DFT results

Calculations on titanium orthosilicate (space group P2, monoclinic) (-1.5% biaxial strain in the (001) plane) with r2SCAN (remark: doubtful) yield an effective mass of electrons of 5.73 m₀.

With r2SCAN, we obtain for Ti<sub>4</sub>Si<sub>3</sub>Ge (space group Cmmm, orthorhombic) an electronic DOS in a window of about ±0.4 eV centered on the Fermi energy of 0.565 states/eV per atom.

With PBE, we obtain for RbBiZr<sub>2</sub>O<sub>6</sub> (space group P4/mmm, tetragonal) an effective mass of electrons of 0.43 m₀.

Calculations on ZrVSe4 (space group P4/mmm) with PBE (remark: doubtful: it includes the strain energy of another functional's geometry) yield an E<sub>f</sub> of -0.71 eV/atom.

With LDA, we obtain for Fe<sub>3</sub>Co<sub>2</sub>Ni (space group P2/m, monoclinic) (+1% biaxial strain in the (100) plane) an electronic DOS in a window of about ±0.4 eV centered on the Fermi energy of 0.980 states/eV per atom, a spin polarization around the Fermi energy of -64.21 % and a maximum site-projected spin moment of 2.727 μB.

With SevenNet-l3i5 (machine-learned potential), we obtain for Ca3HgO4 (space group P4/mmm) an elastic stiffness coefficient c<sub>44</sub> of 54.00 GPa, a Poisson's ratio ν<sub>H</sub> in the Hill approximation of 0.275, a longitudinal sound speed in the polycrystalline material of 5.656 km/s, an aggregate shear-wave velocity V<sub>S</sub> of 3.150 km/s and a Debye temperature derived from elastic moduli of 429.0 K.

Calculations on Na3NbO8 (space group I-42m) (+2% biaxial strain in the (001) plane) with PET-OMAD-S (machine-learned potential) yield an E<sub>strained</sub> − E<sub>unstrained</sub> of 3.716 meV atom⁻¹ and an average in-plane normal stress (+ tensile, − compressive) of 2.282 GPa.

With GFN1-xTB (tight binding), we obtain for SnBi<sub>2</sub>Se<sub>4</sub> (space group Cmme, orthorhombic) a V/N of 25.5 Å³ per atom.

With LDA, we obtain for rock-salt lead telluride (+2.4% uniaxial strain along [001], other dimensions held) an E<sub>strained</sub> − E<sub>unstrained</sub> of 7.259 meV atom⁻¹ and a uniaxial stress (tension positive) of 2.842 GPa.

With PET-OMAD-S+D3(BJ) (machine-learned potential), we obtain for wurtzite LiBr (space group P63mc) an E<sub>f</sub> of -1.74 eV/atom. Measurements on LiBr (B1, Fm-3m) find a formation enthalpy of -350.9 kJ/mol (298.15 K).

With PET-OMat-S (machine-learned potential), we obtain for ZrMoTe<sub>8</sub> (space group P422, tetragonal) a V/N of 30.5 Å³ per atom.

Calculations on magnesium germanium nitride (space group P3m1, trigonal) (+2.25% shear strain between [1-100] and [0001]) with PET-MAD-S 1.6+D3(BJ) (machine-learned potential) (remark: without LO-TO splitting) yield a highest-frequency Γ mode without LO–TO splitting of 858 cm⁻¹.

Calculations on a 2D sheet of SnSb<sub>2</sub>Te<sub>4</sub> (+1.6% biaxial strain in its plane) with PBE yield a VBM depth below vacuum of 5.05 eV.

With PBEsol, we obtain for B1 yttrium arsenide a bulk modulus of 83 GPa.

With PBEsol, we obtain for FeZn (space group Pm-3m, cubic) a V/N of 11.9 Å³ per atom.

Calculations on Sc<sub>2</sub>Ta<sub>2</sub>Al<sub>3</sub>GaSi<sub>4</sub> (space group C2, monoclinic) (-3% biaxial strain in the (001) plane, other dimensions held) with PBE yield a theoretical E<sub>gap</sub> of 0.00 eV.

With PBEsol, we obtain for Ti<sub>2</sub>VMn<sub>2</sub>Zn<sub>3</sub> (space group Amm2, orthorhombic) (+1% biaxial strain in the (001) plane) (remark: doubtful) a lattice parameter a of 2.995 Å, a lattice parameter b of 5.900 Å, a length of lattice vector c of 12.35 Å, a mass density of 6.887 g/cc, a ⟨d<sub>NN</sub>⟩ of 2.535 Å and a shortest Ti–neighbor distance in the first coordination shell of 2.662 Å.

With HSE06, we obtain for MgSn<sub>3</sub>O<sub>4</sub> (space group Cm, monoclinic) (on the lattice of MgZn3O4) a theoretical E<sub>gap</sub> of 0.00 eV.

Calculations on SnSi6C7 (space group R3m) (+2% biaxial strain in the (11-20) plane, other dimensions held) with GFN1-xTB (tight binding) yield a directional harmonic mean hole mass ⟨1/m<sub>h</sub>*⟩⁻¹ of 1.262 m₀.

With PBE, we obtain for Ti<sub>2</sub>TaMoSi<sub>4</sub> (space group Pmm2, orthorhombic) (+0.75% biaxial strain in the (001) plane) an electronic DOS in a window of about ±0.2 eV centered on the Fermi energy of 0.473 states/eV per atom.

Calculations on a 2D sheet of W<sub>2</sub>S<sub>3</sub>Se with PBE0@PBE yield a theoretical lowest direct bandgap of 2.930 eV.

With PBEsol, we obtain for YCr<sub>5</sub>Fe<sub>7</sub> (space group Imm2, orthorhombic) (+2% biaxial strain in the (001) plane, other dimensions held) a total magnetic moment per atom of 0.59 μ_B/atom.

With rSCAN, we obtain for a sheet of CdZnBr4 a CBM depth below vacuum of 3.52 eV.

Calculations on B8P3As2Sb3 (space group P3m1) with PET-MAD-S 1.6 (machine-learned potential) yield a V/N of 14.6 Å³ per atom.